amorphous InGaZnO4 of low density (5.24 g/cm³), O atom (bonded to 1 In and 2 Ga; 2.90 Å from the defect) at an O vacancy holding one H (charge +1; as H on metal; the missing O was bonded to 2 In and 1 Ga; nearest metals Ga at 1.8 Å, In at 2.3 Å, In at 2.4 Å, Ga at 3.3 Å and In at 3.4 Å) by LAK on r2SCAN geometries (remark: such values missed their lab check; a learned potential made the glass) => quadrupole coupling C_Q of ¹⁷O 4.04 MHz